| Compound | Case | Method | Remark | Transport cross section at 100 eV [Å²] | Transport cross section at 300 eV [Å²] | Transport cross section at 1000 eV [Å²] | Transport cross section at 3000 eV [Å²] |
|---|---|---|---|---|---|---|---|
| isolated neutral K–Ga diatomic system | classical trajectories on the repulsive branch of the lowest potential curve found, at the stated c.m. energy | scalar-relativistic LDA | not checked against measurements | 3.61 | 2.06 | 1.04 | 0.515 |